| formula | symmetry | functional | ΔH_mix relative to Cd2Sn2PSb3 (C2) and Cd2Pb2PSb3 (C2) [meV per atom] |
|---|---|---|---|
| Cd2SnPbPSb3 | P1 | HISS | 0.340 |